a (2 1 0)-oriented GdPb surface in #123 was studied in r²SCAN, where its vacuum work function equals 3.32 eV.
Within strained cells' levels (r²SCAN, without spin-orbit coupling), CuPt-ordered In0.5Ga0.5P in #160 is found to have a hole deformation potential of 2.9 eV.